DFT-r2SCAN predicts that LaCuZn (space group C2/m, monoclinic) has a CIELAB lightness L* of 82, an a* (CIELAB colour) of -2, a CIELAB b* of 6 and a chroma C* of 6.
DFT-r2SCAN predicts that Hf$_{2}$MoB$_{2}$ (space group Immm, orthorhombic) has a CIELAB lightness L* of 77, an a* (CIELAB colour) of 3, a CIELAB b* of -1 and a chroma C* of 3.
DFT-r2SCAN predicts that MgNb3Ru4 (space group I4/mmm) has a CIELAB lightness L* of 82, an a* (CIELAB colour) of -1, a CIELAB b* of 0.00 and a chroma C* of 1.
DFT-r2SCAN gives Ag1 Fe1 La2 N1 (space group No. 123) a CIELAB lightness L* of 75, an a* (CIELAB colour) of -4, a CIELAB b* of 4 and a chroma C* of 5.
DFT-r2SCAN gives ScZr$_{3}$N (space group Pm$\bar{3}$m, cubic) a CIELAB lightness L* of 73, an a* (CIELAB colour) of 3, a CIELAB b* of -4 and a chroma C* of 5.
DFT-r2SCAN gives Ba2 N1 Ni1 Pt1 (space group No. 123) a CIELAB lightness L* of 71, an a* (CIELAB colour) of 0.00, a CIELAB b* of 1 and a chroma C* of 1.
DFT-r2SCAN gives Ti2Co4Ga3 (space group P-3m1) a CIELAB lightness L* of 78, an a* (CIELAB colour) of -1, a CIELAB b* of -1 and a chroma C* of 2.
DFT-r2SCAN gives RuRh$_{6}$Pt$_{5}$ (space group Immm, orthorhombic) a CIELAB lightness L* of 91, an a* (CIELAB colour) of 0.00, a CIELAB b* of 2 and a chroma C* of 2.
DFT-r2SCAN gives ZrRuAs (space group Pnma, orthorhombic) a CIELAB lightness L* of 76, an a* (CIELAB colour) of -1, a CIELAB b* of 3 and a chroma C* of 3.
DFT-r2SCAN predicts that Ca$_{4}$Pd$_{2}$Au$_{5}$ (space group P2/m, monoclinic) has a CIELAB lightness L* of 77, an a* (CIELAB colour) of 0.00, a CIELAB b* of 4 and a chroma C* of 4.
DFT-r2SCAN gives Zr$_{2}$Co$_{2}$Pt (space group P4/mbm, tetragonal) a CIELAB lightness L* of 79, an a* (CIELAB colour) of 2, a CIELAB b* of 0.00 and a chroma C* of 2.
DFT-r2SCAN predicts that Ba2Cr2OSe2F2 (space group I4/mmm) has a CIELAB lightness L* of 55, an a* (CIELAB colour) of -5, a CIELAB b* of 5 and a chroma C* of 7.
DFT-r2SCAN predicts that hcp Na has a CIELAB lightness L* of 98, an a* (CIELAB colour) of 0.00, a CIELAB b* of 0.00 and a chroma C* of 0.00.
DFT-r2SCAN predicts that BaAuGa2Si (space group Imm2) has a CIELAB lightness L* of 79, an a* (CIELAB colour) of 0.00, a CIELAB b* of 0.00 and a chroma C* of 0.00.
r2SCAN+rVV10 gives BaAuSe$_{2}$ (space group P4mm, tetragonal) a CIELAB lightness L* of 67, an a* (CIELAB colour) of -5, a CIELAB b* of 11 and a chroma C* of 12.
DFT-r2SCAN predicts that TiBe$_{12}$ (space group I4/mmm, tetragonal) has a CIELAB lightness L* of 76, an a* (CIELAB colour) of 3, a CIELAB b* of 3 and a chroma C* of 4.
DFT-r2SCAN predicts that V2CSb (space group P63/mmc) has a CIELAB lightness L* of 78, an a* (CIELAB colour) of 1, a CIELAB b* of 7 and a chroma C* of 7.
DFT-r2SCAN gives Sr$_{2}$PdPtIn$_{4}$ (space group Amm2, orthorhombic) a CIELAB lightness L* of 77, an a* (CIELAB colour) of 0.00, a CIELAB b* of -2 and a chroma C* of 2.
DFT-r2SCAN gives Ag2 Ce1 In1 (space group No. 225) a CIELAB lightness L* of 73, an a* (CIELAB colour) of 6, a CIELAB b* of 5 and a chroma C* of 7.
DFT-r2SCAN gives Zr$_{6}$RuPt (space group I4/mmm, tetragonal) a CIELAB lightness L* of 82, an a* (CIELAB colour) of 0.00, a CIELAB b* of 7 and a chroma C* of 7.
DFT-r2SCAN gives Hf$_{4}$Ir$_{3}$Cu (space group Pmm2, orthorhombic) a CIELAB lightness L* of 77, an a* (CIELAB colour) of -2, a CIELAB b* of 3 and a chroma C* of 3.
DFT-r2SCAN predicts that HfFeSi$_{2}$ (space group Pnma, orthorhombic) has a CIELAB lightness L* of 79, an a* (CIELAB colour) of -1, a CIELAB b* of 6 and a chroma C* of 6.
DFT-r2SCAN predicts that Ti$_{3}$Cu$_{2}$Ga$_{4}$ (space group C2/m, monoclinic) has a CIELAB lightness L* of 71, an a* (CIELAB colour) of 4, a CIELAB b* of 3 and a chroma C* of 5.
DFT-r2SCAN gives Y$_{2}$ScAg$_{3}$ (space group P4/mmm, tetragonal) a CIELAB lightness L* of 69, an a* (CIELAB colour) of 7, a CIELAB b* of 5 and a chroma C* of 9.
DFT-r2SCAN predicts that YbCo2Al8 (space group Pbam) has a CIELAB lightness L* of 78, an a* (CIELAB colour) of 2, a CIELAB b* of 2 and a chroma C* of 2.
DFT-r2SCAN predicts that Sc4MgRu3 (space group P4/mmm) has a CIELAB lightness L* of 74, an a* (CIELAB colour) of 2, a CIELAB b* of 3 and a chroma C* of 4.
DFT-r2SCAN gives Sr4Cu3Ga (space group Pmm2) a CIELAB lightness L* of 81, an a* (CIELAB colour) of -5, a CIELAB b* of 13 and a chroma C* of 14.
r2SCAN+rVV10 predicts that La2Y2CSb2 (space group I4/mmm) has a CIELAB lightness L* of 65, an a* (CIELAB colour) of -2, a CIELAB b* of -4 and a chroma C* of 4.
r2SCAN+rVV10 gives Sr$_{4}$CaY$_{3}$Te$_{8}$ (space group R$\bar{3}$m, rhombohedral) a CIELAB lightness L* of 43, an a* (CIELAB colour) of 0.00, a CIELAB b* of -14 and a chroma C* of 14.
DFT-r2SCAN gives Y$_{3}$IrGa$_{3}$Sn$_{2}$ (space group P$\bar{6}$2m, hexagonal) a CIELAB lightness L* of 78, an a* (CIELAB colour) of -2, a CIELAB b* of 1 and a chroma C* of 2.
DFT-r2SCAN gives B2 RhGa (space group Pm$\bar{3}$m, cubic) a CIELAB lightness L* of 73, an a* (CIELAB colour) of -4, a CIELAB b* of -2 and a chroma C* of 5.
DFT-r2SCAN predicts that CaCoRhB$_{2}$ (space group I$\bar{4}$m2, tetragonal) has a CIELAB lightness L* of 70, an a* (CIELAB colour) of 2, a CIELAB b* of 10 and a chroma C* of 10.